First-principles data

Calculations on the (0001) face of Al1 Co2 Ge2 in P-3m1, No. 164 (14.1 Å film) with v2-sregTM yield a work function of 4.9 eV. With DFT-LDA, we obtain for the (10-10) face of Ca1 Ge1 Zn1 in P-62m, No. 189 (11.9 Å film) a work function of 2.7 eV. Calculations on the (10-10) surface of FeGa2Al6 in P-62m (18.2 Å film) with DFT (PBEsol) yield a work function of 4.3 eV. With r2SCAN+SOC, we obtain for the (0001) face of Pt4 Rh1 in R-3m, No. 166 (11.2 Å film) a work function of 5.6 eV.